Simulation summary

ωB97M-V with measured sublimation enthalpies and rev-vdW-DF2's formation energy of the solid gives the reaction 2 CoCp(CO)2(g) + 9 AlH3(N(CH3)3)(g) → Co2Al9(s) + 9 N(CH3)3(g) + 2 CH3CHCH2(g) + 2 C2H4(g) + 4 CO(g) + 17/2 H2(g) (remark: this method missed its lab check) an enthalpy change of the reaction at 298 K of -3.72 eV.
ωB97M-V/SMD//B3LYP-D4 gives Ge–Si bond scission in aqueous Ge(SiH3)3-SiH3, a molecular model of SiGe, by H2O with the aid of H3PO4 (1 M etchant, +3 explicit H2O, direct reaction, no adduct formed) (remark: this method missed its lab check; ωB97M-V's barriers for Ge and SiGe are far above those from measured etch rates) an overall free-energy barrier ΔG‡ (25 °C, largest climb from the reactants or any earlier minimum) of 199.2 kJ mol⁻¹, a log10 of the per-bond transition state theory rate in s⁻¹ at 25 °C in 1 M etchant of -22.1 and a log_10 of the per-bond second-order Eyring rate constant (M⁻¹ s⁻¹) at 25 °C in the dilute limit of -22.1.
ωB97M-V/SMD//B3LYP-D4 gives Zr–O bond cleavage by H3PO4 in the zirconium silicate cluster model Zr(OSiH3)2(OH)-OSiH3 in aqueous solution (1 M etchant, 3 more waters treated explicitly, bond from the metal to the incoming group forms first) (remark: this method missed its lab check; the metal has fewer neighbors than in many solids, so may react far more easily than its film; the metal may hold too few waters; ωB97M-V's barriers on metals are below measured ones; forms with a further bridge, which can be much lower, were left out) a gas-phase electronic contribution to the activation free energy at 25 °C of 189.6 kJ mol⁻¹, an implicit-solvent correction to the activation free energy at 25 °C of -136.8 kJ mol⁻¹, a zero-point component ΔE_ZPE of the Gibbs activation energy at 25 °C of -1.3 kJ mol⁻¹, a thermal enthalpy contribution to the Gibbs free energy of activation at 25 °C of -0.3 kJ mol⁻¹ and a contribution of the entropy of activation to ΔG‡ at 25 °C (−TΔS‡) of 0.9 kJ mol⁻¹.
rev-vdW-DF2 predicts that COOH* dissociation to CO* and OH* on the Si termination of ZrSi2(021) (c < a < b setting) (remark: the barrier may be too low, as DFT didn't follow the whole path) has a breaking C-O bond distance at the TS of 2.15 Å, an imaginary frequency of the transition state (magnitude, rigid slab) of 174 cm^-1, a net Bader charge of the adsorbate at the transition state of -0.99 e and an E_ZPE(TS) − E_ZPE(IS) of -0.13 eV.
HSE06 ΔSCF on r2SCAN+rVV10 geometries gives a surface O atom (bonded to Si, and to Si of the adsorbate; accepting an H bond from O; 0.2 Å above the adsorbate-free surface's top heavy atom) beside the adsorbed product of the step O-H* + Si2Cl6 → O-Si(SiCl3)Cl2* + HCl (SiCl3 = trichlorosilyl) on α-quartz SiO2(0001) surface at a geminal hydroxyl coverage of 9.7 nm⁻² (0.70 nm⁻² coverage) (remark: its lab check passed, but had no case like this; the product may have lower forms) a BE(O 1s) relative to E_vac of the surface prior to adsorption (single-line experimental calibration) of 538.25 eV and a XPS chemical shift of O 1s from the substrate component of 0.26 eV.
r2SCAN + T-matrix gives substitutional molybdenum (Mo(C)) in cubic diamond (C) (charge state +1, 1 unpaired electron) (remark: not checked against measurements; leaves out scattering by the defect's spin or reorientation; rough, as its electronic state depends on the k-points) a minimum resonant phonon-scattering frequency, sharp or broad, from the phase shifts δ(ω) of 3.9 THz.
DFT-r2SCAN predicts that vacancy-mediated migration of gallium in TaC (Fm-3m, cubic) (substitutional on the C site, paired with V_C) (remark: not checked against measurements) has a solute–vacancy binding energy (positive = attractive) of 0.13 eV.
rev-vdW-DF2 gives SiHCl3(ads) on Mo3Si(110) with Si termination and a precoverage of 8.9 Si/nm² (A = 1.35 nm²) a Cl–Si bond distance in the adsorbate of 2.05 Å and a Si–H bond distance in the adsorbate of 1.48 Å.
r2SCAN+rVV10 gives the etch step CH2F2(g) → CH2F (on 1 Ge) + F (on 1 Ge) (CH2F2 breaking its C-F bond) on bare Ge(111), with adatoms and rest atoms (2×2) (in-plane cell area of 1.66 nm²) (remark: its k-points omit Γ, so the gap may be too wide) a vacuum-aligned HOMO level of the starting slab of -4.79 eV and an energy of the lowest unoccupied state of the initial slab, referenced to vacuum of -4.20 eV.
DFT-HSE06 predicts that substitutional aluminum neighboring substitutional tin (Al(Si)–Sn(Si)) in diamond cubic Si (total magnetization (μB): 1 for q = 0, 0 for q = -1) (remark: the pair isn't bound at some charges; from an extrapolated curve; such values missed their lab check) has a lattice relaxation energy in charge state 0, starting from the relaxed structure of charge state -1 of 0.11 eV and a SHR in charge state 0, from the geometry of charge state -1 of 4.8.
DFT-HSE06 predicts that a molybdenum-on-silicon substitution (Mo(Si)) in 4H-SiC (4H polytype, charge -1, spin 3/2, on the quasi-cubic site of Si, about Cs symmetry, nucleus: C with 3 Si at 1.85 Å and 1 Mo at 2.09 Å, 2.09 Å from the atom with the most spin) has an isotropic HFCC for ¹³C of -11.7 MHz, a dipolar ¹³C hyperfine coupling constant T (A∥ = a_iso + 2T) of 0.57 MHz, an integrated spin magnetization in the atom's Voronoi volume of 0.060 electrons, a local s-channel spin population (PAW-sphere projection) of -0.005 electrons and a spin-up minus spin-down p occupation in the atom's PAW sphere of -0.013 electrons.
DFT-r2SCAN gives a pair of substitutional manganese atoms on the Cu sublattice of Cu (Fm-3m, cubic) (separated by 2.58 Å in a supercell with 108 lattice sites, nominal site-to-site distance 2.53 Å, 4 host atoms adjacent to both, local moments oppositely aligned) (remark: this method missed its lab check on indium's pairs in Cu and Ag) an Eb (positive if bound) of -0.014 eV.
HISS + transition-state theory with a kT/h prefactor gives a •O≡Hf3 center near the interface of a-HfO2 with single-layer WS2 (1.8 Å into the amorphous HfO2 from interface 1, total charge 0, reaction: O-H → bare O + H on a nearby anion) (remark: one path at one site in one model; not checked against measurements) a log10(k_forward [s⁻¹]), ZPE included, at 125 °C of 5.6, a log10(k_forward [s⁻¹]), ZPE included, at 400 °C of 8.8, a log10 of the reverse-reaction rate per second with zero-point vibrational energy correction, 125 °C of -0.8 and a log10 of the reverse-reaction rate per second with zero-point vibrational energy correction, 400 °C of 5.1.
DFT-HSE06 gives interstitial H in amorphous In-Si-Zn oxide (In:Si:Zn = 3:1:2) (mean over sites) (remark: a learned potential made the glass; not checked against measurements; the RPA puts such levels lower in energy; some of its traps are shallow in r2SCAN, and may ionise in a larger cell) a (1+/1−) defect level below the bottom of the conduction band of -0.55 eV and a +1/-1 defect level depth below the conduction band edge (positive = below EC), after any hop to a lower-energy site in each charge state of -0.55 eV.
TASK on r2SCAN+rVV10 geometries gives a wurtzite Al0.67Sc0.33N(0001) capacitor with short-circuited Pt(111) electrodes (8 cation planes, ordered alloy with zigzag minority-cation chains, fcc Pt in-plane strained to the film, abrupt interfaces and one domain, metal atoms of the top electrode's first plane replaced by Ru, polarization pointing out of the film at the top interface) (remark: not checked against measurements) an Ez in the film (+z along the out-of-plane polarization) of -0.2 MV/cm.
LAK on r2SCAN geometries gives an O atom (bonded to 1 In, 1 Ga and 2 Zn; 3.69 Å from the defect) at an O vacancy (charge +2; the missing O was bonded to 2 In, 1 Ga and 1 Zn; nearest metals Zn at 2.2 Å, In at 2.3 Å, In at 2.3 Å, Ga at 2.9 Å and Ga at 3.2 Å) in amorphous multicomponent oxide with In, Ga and Zn cations in a mole ratio of 1:3:2 (remark: such values missed their lab check; a learned potential made the glass) a C_Q (e²qQ/h) of ¹⁷O of 3.03 MHz.
RPBE//r2SCAN+rVV10 predicts that the reaction Br* + H* → HBr (ligand's removal by adsorbed hydrogen; following HBr → Br* + H*) on bare Ta(110) surface (surface supercell of 1.23 nm²) (remark: not checked against measurements; no saddle was found) has an activation energy Ea of 3.04 eV.
RPBE//r2SCAN+rVV10 gives the ligand transfer F* + HI → I* + HF, which hands I to a top In atom (originally bonded to 6 F) on InF3 (01-12) surface (cell area 1.17 nm²) (remark: not checked against measurements) a ΔE_ads before reaction (negative if bound) of 0.13 eV, a reaction energy from the separated reactants to the separated products of -0.44 eV, an energy of the adsorbed product state with respect to the separated reactants of -0.65 eV and an E_des of the gaseous product of 0.20 eV.
RPBE on rescaled rev-vdW-DF2 geometries predicts that Ru in place of one Mo atom 2.3 Å below the Mo/Si-terminated tetragonal MoSi2(110) surface (remark: the same calculation in rev-vdW-DF2 missed its lab check on pure metals) has a Ru-for-Mo substitution energy vs. solid ruthenium and molybdenum of 0.15 eV and a ΔE_seg (this site minus the equivalent site at 4.6 Å depth) of -0.22 eV.
harmonic transition-state theory on r2SCAN+rVV10//rev-vdW-DF2 gives the reaction CCCO* → C2* + CO* on Rh(100) (remark: the same calculation in rev-vdW-DF2 missed its lab check on barriers) a decadic logarithm of the forward rate coefficient in s⁻¹ at 200 °C of 7.2, a decadic logarithm of the forward rate coefficient in s⁻¹ at 300 °C of 8.3, a decadic logarithm of the forward rate coefficient in s⁻¹ at 400 °C of 9.1 and a log10 kb (s⁻¹ per site, unit coverages) at 300 °C of 2.6.
LDA + Kubo-Greenwood on PBEsol geometries predicts that randomly distributed Ca_Si substitutional defects in CaSi (Cmcm, orthorhombic) (6.2 defects per 100 lattice sites, i.e. 12% of the Si sublattice, static lattice, directionally averaged) (remark: the host has few or slow carriers, so it may be off severalfold; many defects may have changed form on relaxing) has a residual resistivity ρ0 of 243 μΩ-cm and a specific residual resistivity of the defects ρ0/c of 39 μΩ cm per % of sites.
r2SCAN+rVV10 predicts that the Hf0.5Zr0.5O2 (Pbcn) (101) surface (Δμw = -1.0 eV relative to an isolated H2O molecule at 0 K, most stable of the terminations sampled) (remark: this method missed its lab check) has a surface energy of 1.12 J/m^2.
transition-state theory with Eckart tunneling on PBE0-D3(BJ)//ωB97X-D3(BJ) predicts that the gas-phase oxygen transfer Ir(C2H4)(acac) + N2O → IrO(C2H4)(acac) + N2 (acac: acetylacetonate) (remark: the same calculation in ωB97M-V missed its lab check on rates; spin-contaminated; needs a change of spin, so may be far slower; strong spin-orbit coupling is left out; a far lower saddle may exist) has a base-10 logarithm of the bimolecular rate constant in cm³ molecule⁻¹ s⁻¹ for the singlet path at 100 °C in the high-pressure limit of -12.5, a base-10 logarithm of the bimolecular rate constant in cm³ molecule⁻¹ s⁻¹ for the singlet path at 200 °C in the high-pressure limit of -12.7, a base-10 logarithm of the bimolecular rate constant in cm³ molecule⁻¹ s⁻¹ for the singlet path at 300 °C in the high-pressure limit of -12.9 and a base-10 logarithm of the bimolecular rate constant in cm³ molecule⁻¹ s⁻¹ for the singlet path at 400 °C in the high-pressure limit of -12.9.
DFT-PBEsol gives the band of the Ta-Cl stretch of Cl bonded to Ta (one mode per cell) at the reacting site after the step TaCl5 → TaCl4* + Cl* on pristine Ru(0001) (simulation cell of 1.0 nm²) (remark: not checked against measurements; the product may have lower forms) an IIR per cell (E ⊥ surface) of 18 km/mol.